Simulation summary

Formula & Space group & Case & Method & Remark & Result \\
\hline
Fe1 Ga1 Ta4 & P4/mmm, no. 123 & - & r2SCAN meta-GGA & - & total magnetic moment per atom 0.0 μB per atom \\
As1 Pd1 Sn1 & P2$_{1}$/c, no. 14 & - & HSE06 hybrid DFT & - & calculated energy gap 0.0 eV \\
ordered Mg$_{0.5}$Cd$_{0.5}$Se & Pna2$_{1}$, no. 33 & - & HSEsol & - & volume 27 Å^3/atom \\
Br8 Mn3 Rb2 & R-3m, no. 166 & - & r2SCAN+U+rVV10 & - & volume 33 Å^3/atom \\
Au3 In4 Sr2 (11-20) surface & P-62m, no. 189 & - & r2SCAN meta-GGA & - & surface energy per unit area 0.8 J/m2 \\
Sr2Sb2O7 & Imma & - & r2SCAN meta-GGA & - & ρ 5.87 g/cm3; decomposition energy ΔE$_{d}$ (compound minus competing phases) -52 meV atom⁻¹; cohesive energy of the solid 4.93 eV per atom \\
Cs2 Rb1 Te3 & C2/m, no. 12 & - & HSEsol & - & volume 47 Å^3/atom \\
Cd1 Ho4 & I4/mmm, no. 139 & - & r2SCAN, for the best-conducting or the mean polarisation & above a zero of ε1 at 2.32 eV that is too damped to count & energy ħω_pl of the lowest plasma resonance (highest-conductivity or mean polarisation) 12.73 eV \\
Al2 O11 Te4 & P2$_{1}$/c, no. 14 & - & r2SCAN meta-GGA & - & total magnetic moment per atom 0.0 μB per atom \\
Hf4Os5Al & P4/mmm & (111) surface & r2SCAN meta-GGA & - & surface energy per unit area 2.9 J/m2 \\
Sn1 Ta1 Ti2 & Cmcm, no. 63 & - & Eliashberg theory (on r2SCAN's linear response, with PBEsol's spin-orbit correction) & - & linear specific heat coefficient γ$_{el}$ (r2SCAN, incl. any SOC correction) 12.61 mJ/(mol K²); superconducting transition temperature from anisotropic Eliashberg theory in r2SCAN, including any correction for spin-orbit coupling 1.3 K; EPC constant λ (r2SCAN, SOC-corrected where applicable) 0.49; r2SCAN-based isotropic Migdal–Eliashberg critical temperature corrected for spin-orbit interaction where applicable 1.2 K; relative spread of the superconducting gap over the Fermi surface (r2SCAN, with any SOC correction) 30 %; clean-limit London penetration depth (r2SCAN, with any spin-orbit correction) 81 nm \\
O2 Sc1 & C2/m, no. 12 & - & Meep, on r2SCAN with the gap of HSE06 & - & 193 nm extinction ratio as a wire-grid polarizer 9.6 dB; pass-axis transmittance of the wire grid at 193 nm 43 % \\
Ba2 Cu2 O10 Pt1 Sr1 Y2 & C2/m, no. 12 & - & r2SCAN+U & - & ρ 6.73 g/cm3; decomposition energy ΔE$_{d}$ (compound minus competing phases) -7 meV atom⁻¹ \\
Ga1 La1 Mn1 O5 (100) surface & Pbam, no. 55 & - & r2SCAN+U & - & surface energy per unit area 1.3 J/m2 \\
PbGa2Te4 & Cccm & (011) surface & r2SCAN+rVV10 & - & ionisation energy 5.8 eV \\
Zn2SiSe4 & I-4 & (102) surface & r2SCAN+rVV10 & - & surface energy per unit area 0.7 J/m2 \\